{"formula": "Si dangling bond (backed by three O) with added OH near the interface of SiO2 on the polar faces of 4H-SiC", "case": "4.6 Å from interface 1 on the amorphous SiO₂ side, Si-face (0001) 4H-SiC/SiO₂ interface", "xc": "DFT-HSE06", "remark": "one site in one model; shallow levels aren't counted; a lower structure may be missing", "stable charge state q for all Fermi levels in the 4H-SiC gap [e]": 0.00}